Calculated properties

Task: estimate the PBEsol result for trigonal CNNb2 (#156) ((0001)-plane biaxial strain: +3%) (remark: doubtful).
Answer: energy relative to the unstrained structure 2.567 meV/atom

Task: estimate the WC result for monoclinic As2GaIn3P2 (#8) ((010)-plane biaxial strain: +0.8%).
Answer: energy relative to the unstrained structure 1.240 meV/atom and half-trace of the in-plane stress tensor (compression negative) 0.938 GPa

Q: What does CHGNet 0.3.0 (machine-learned potential) give for 4H-CSi (+2.4% strain along the [1-100] axis, no transverse cell relaxation)?
A: The energy relative to the unstrained structure is 5.232 meV/atom and the σ_uniaxial (tensile > 0) is 6.399 GPa.

Task: estimate the PBEsol result for orthorhombic Ag2GePbTe4 (#40) ((001)-plane biaxial strain: -1.6%).
Answer: energy relative to the unstrained structure 2.243 meV/atom and half-trace of the in-plane stress tensor (compression negative) -0.719 GPa